Computed values

formula	symmetry	case	method	result
In2SiO5	P-1	neutral Si vacancy (site 1 of 2), 32-atom cell	GGA-PBEsol	net spin magnetization integrated over the cell 4 μB; largest local spin magnetic moment μ_spin 0.966 μB
ZrRuPdGa	I-4m2	neutral Ru-on-Ga antisite, 32-atom cell	HSE	density of states within about 0.4 eV of the Fermi energy 0.298 states/eV per atom